Simulation summary

Calculations on Zr7TaC4 (No. 156) with HSEsol yield a calculated band gap of 0.00 eV.
With r²SCAN, we obtain for N_i^{0} in B1 hafnium carbide (54-atom host supercell) a largest shift of a host atom of 0.588 Å.
With GGA-PBEsol, we obtain for Sb_Ni in A15 V3Ni (site fraction 1/8) a substitution energy of 0.51 eV.
Calculations on Sr6TiMnSn2O14 (No. 38) with r²SCAN+rVV10 yield a net magnetic moment of 0.12 μB/atom.
Calculations on Ca substituting for K (12-fold site) in K3Zn2F7 (I4/mmm) (1 in 6) with r²SCAN (remark: doubtful: the result may have an error that comes from the set-up or the analysis) yield a mean distance from the doped site to its 12 nearest neighbours of 2.749 Å.
Calculations on Ag4Au5Cu6 (No. 146) with EAM (force field) yield a volume of 16.3 Å³/atom.
Calculations on the (001) surface of CaZnSn (Pnma) (4.0 Å film) with HSEsol yield an electron affinity of 2.27 eV.
With r²SCAN, we obtain for Li_Hg (site 2 of 3) in Hg3Zn3SeTe5 (No. 6) (site fraction 1/6) a substitution energy of -0.96 eV.
With r²SCAN, we obtain for Cu_Zn in ZnGeSn2O6 (No. 146) (site fraction 1/4) a net spin moment of the cell of 1 μB and a largest spin moment on one atom of 0.241 μB.
With SevenNet-0 (machine-learned potential), we obtain for Ga2SeSTe (No. 9) a formation energy of -0.56 eV/atom.
Calculations on the (100) surface of Mo2CoB2 (Immm) (11.0 Å film) with r²SCAN yield a density of states within about 0.2 eV of the Fermi level of 0.671 states/eV per atom.
Calculations on Vac_O^{0} (site 1 of 2) in MgIn2HfO6 (No. 146) (40-atom host supercell) with GGA-PBEsol yield a calculated widest gap near the Fermi level of 1.925 eV and a calculated gap between filled and empty levels of 1.925 eV.
With MS-B86bl, we obtain for HfPd2Ag (No. 123) a density of states within about 0.4 eV of the Fermi level of 0.335 states/eV per atom.
With GGA-PBEsol, we obtain for a slab model of the (110) surface of Ir2Co2NiAl5 (approximately 8 Å in thickness, {101}-oriented in the parent tetragonal frame, silicon in place of the outermost aluminum) a mean distance to the nearest neighbour of 2.383 Å, a height between the outermost atoms of 7.058 Å and a distance from a replaced site to the nearest atom of the rest of the film of 2.178 Å.
Calculations on Zn_V in CsCl-type VRu (site fraction 1/16) with PET-MAD-S 1.6 (machine-learned potential) yield a substitution energy of -0.67 eV.
With GGA-PBEsol, we obtain for Ta_Zr in Zr4PtSi (No. 124) (x_Ta = 12.5%) a density of states within about 0.4 eV of the Fermi level of 0.897 states/eV per atom.